We ran r²SCAN on Ca5Ga5Sn [P-6m2, no. 187] and found that its mean Bader basin volume (Ca) is 15.8 Å³, its mean Bader basin volume (Ga) is 25.7 Å³ and its mean Bader basin volume (Sn) is 57.1 Å³.

We ran r²SCAN on Rh5ZnB2 [Immm, no. 71] and found that its mean Bader basin volume (Rh) is 14.6 Å³, its mean Bader basin volume (Zn) is 11.8 Å³ and its mean Bader basin volume (B) is 6.2 Å³.

When C13H9Cu2N3O4 [Pc, no. 7] is calculated with r2SCAN+rVV10, the mean Bader basin volume (Cu) is 16.4 Å³, the mean Bader basin volume (C) is 9.6 Å³, the mean Bader basin volume (O) is 15.8 Å³, the mean Bader basin volume (N) is 14.9 Å³ and the mean Bader basin volume (H) is 5.2 Å³.

We ran r²SCAN on Ca2Ir2Al [Immm] and found that its mean Bader basin volume (Ca) is 13.5 Å³, its mean Bader basin volume (Ir) is 32.5 Å³ and its mean Bader basin volume (Al) is 10.1 Å³.

We ran r2SCAN+rVV10 on Cs2SrSnCl6 [Fm-3m, no. 225] and found that its mean Bader basin volume (Cs) is 43.1 Å³, its mean Bader basin volume (Sr) is 17.8 Å³, its mean Bader basin volume (Sn) is 20.8 Å³ and its mean Bader basin volume (Cl) is 36.9 Å³.

When CsAlThTe4 [P21/m, no. 11] is calculated with r2SCAN+rVV10, the mean Bader basin volume (Cs) is 40.1 Å³, the mean Bader basin volume (Al) is 7.6 Å³, the mean Bader basin volume (Th) is 24.6 Å³ and the mean Bader basin volume (Te) is 47.8 Å³.

We ran r²SCAN on V2WPd [Cmmm, no. 65] and found that its mean Bader basin volume (V) is 11.3 Å³, its mean Bader basin volume (W) is 18.0 Å³ and its mean Bader basin volume (Pd) is 17.3 Å³.

When La6In5Sb [Immm, no. 71] is calculated with r²SCAN, the mean Bader basin volume (La) is 26.0 Å³, the mean Bader basin volume (In) is 34.7 Å³ and the mean Bader basin volume (Sb) is 38.5 Å³.

When ZrPd8In2 [C2/m, no. 12] is calculated with r²SCAN, the mean Bader basin volume (Zr) is 12.5 Å³, the mean Bader basin volume (Pd) is 16.9 Å³ and the mean Bader basin volume (In) is 15.3 Å³.

We ran r²SCAN on Sc4CO2N [I4/mmm, no. 139] and found that its mean Bader basin volume (Sc) is 9.1 Å³, its mean Bader basin volume (C) is 16.2 Å³, its mean Bader basin volume (O) is 12.4 Å³ and its mean Bader basin volume (N) is 14.4 Å³.

We ran r2SCAN+U on Rb3NpF7 [Cm, no. 8] and found that its mean Bader basin volume (Rb) is 26.2 Å³, its mean Bader basin volume (Np) is 16.4 Å³ and its mean Bader basin volume (F) is 17.2 Å³.

When Fe2HfSb [P63/mmc, no. 194] is calculated with r²SCAN, the mean Bader basin volume (Fe) is 14.3 Å³, the mean Bader basin volume (Hf) is 14.2 Å³ and the mean Bader basin volume (Sb) is 22.4 Å³.